Computed values

At the DFT (LDA) level, a neutral vacant niobium site (VNb) in hexagonal TaNbS2Se2 (space group P-6m2) (24-atom cell, μi = μi(pure element)) (remark: doubtful: it includes the strain energy of another functional's geometry) shows a formation energy of 6.03 eV.
At the DFT (LDA) level, LaSc (space group P4/mmm) (remark: doubtful: the cell and its end members may not have kept one structure) shows an energy of mixing from La and Sc in the Fm-3m structure of 31.29 meV/atom.
According to PBE+D3, the (001) surface of BeO (space group P42/mnm) (6.7 Å film) (remark: doubtful: it includes the strain energy of another functional's geometry) has a surface energy of 2.12 J/m2.
According to MACE-MPA-0 (machine-learned potential), rhombohedral SnSi7Ge7C (space group R3m) has a volume of 21.0 Å³/atom.
At the DFT-PBEsol level, orthorhombic ZrPtSi2 (space group Pmc21) shows a density of states within about 0.2 eV of the Fermi level of 0.504 states/eV per atom.
According to SevenNet-0 (machine-learned potential), monoclinic Co2AsSb (space group Cm) has a bulk modulus of 135 GPa.
At the DFT-PBEsol level, the (101) surface of tetragonal RuNiSi4 (space group P4/mmm) (6.4 Å slab) shows a surface energy of 1.30 J/m2.
At the DFT-PBE level, yttrium replacing scandium (YSc) in Cu3Au-type ScPt3 (1 of 8 replaced) shows a lattice constant a of 4.016 Å, a mean distance from the doped site to its 12 nearest neighbours of 2.884 Å and a change in volume per atom of 1.158 %.
According to DFT-PBE, a (100)-oriented film of Pt2GeSi (thickness ≈ 8 Å, indexed as {110} in the underlying tetragonal cell, Ta substituted for the outermost Ge) has a computed band gap of 0.00 eV.
According to DFT (LDA), Bi substituting for V in MoVS3Se (space group P3m1) (1 in 4) has a density of states within about 0.4 eV of the Fermi level of 0.362 states/eV per atom, a net spin moment of the cell of 0.002 μB and a largest spin moment on one atom of 0.000 μB.
According to MACE-MPA-0 (machine-learned potential), the (100) surface of tetragonal HfSiO (space group P4/nmm) (6.5 Å slab) has a surface energy of 1.11 J/m2.
According to DFT-HSE06, an ultrathin sheet of Mo3SeS5 (remark: doubtful) has an ionization potential of 6.05 eV.